Crystal	System	Theory	Remark	Result
a-InGaZnO4 functionalized with OH at 6.9 groups/nm²	Zn atom (bonded to 2 C, and to O of the surface) of intact adsorbed ZnMe2, surface concentration Γ = 0.86 nm⁻²	r²SCAN ΔSCF on r²SCAN+rVV10 geometries	not checked against measurements; one small patch, and a learned potential made the glass; the surface is metastable, as it has a lower form	core-level Zn 2p3/2 binding-energy shift (relative to Zn bonded to 2 C in gaseous ZnMe2) -2.18 eV; initial-state part of the Zn 2p3/2 shift (relative to Zn bonded to 2 C in gaseous ZnMe2) -0.92 eV; final-state (screening) part of the Zn 2p3/2 shift (relative to Zn bonded to 2 C in gaseous ZnMe2) -1.26 eV
bare wurtzite ZnO(10-10) surface	surface Zn atom (bonded to 4 O; 0.8 Å below the surface's top heavy atom; one of 8 alike)	PBEsol ΔSCF on r²SCAN+rVV10 geometries	-	ΔEB(Zn 2p3/2) relative to the substrate line -0.29 eV